Calculated properties

We ran r2SCAN on rhombohedral Hf4ZrN5 [R-3m] ((010)-plane biaxial strain: +3%) and found that its density of states within about 0.2 eV of the Fermi level is 0.298 states/eV per atom. When rhombohedral PbSi4C2Ge3 [R3m] is calculated with rev-vdW-DF2, the density of states within about 0.2 eV of the Fermi level is 0.242 states/eV per atom. When cubic HfN [Fm-3m] (same cell size and shape as TiN) is calculated with PBEsol, the density of states within about 0.2 eV of the Fermi level is 0.239 states/eV per atom and the mean Fermi velocity is 13.04 10⁵ m/s. When L10 NiCu [P4/mmm] is calculated with revPBE (remark: doubtful), the density of states within about 0.2 eV of the Fermi level is 1.150 states/eV per atom. We ran BLYP on NiSn [Pnma] (-0.75% uniaxial strain along [001]) and found that its density of states within about 0.2 eV of the Fermi level is 0.281 states/eV per atom. When cubic CoCuAl [F-43m] is calculated with MS2, the density of states within about 0.2 eV of the Fermi level is 0.802 states/eV per atom and the mean Fermi velocity is 3.159 10⁵ m/s. When trigonal TaTi2C3 [P-3m1] is calculated with PBE, the density of states within about 0.2 eV of the Fermi level is 0.251 states/eV per atom. When hexagonal close-packed Os (uniaxial strain ε = +2% along [11-20]) is calculated with LDA, the density of states within about 0.2 eV of the Fermi level is 0.571 states/eV per atom, the mean Fermi velocity is 8.020 10⁵ m/s, the energy relative to the unstrained cell is 10.56 meV/atom and the uniaxial stress, positive in tension is 12.55 GPa.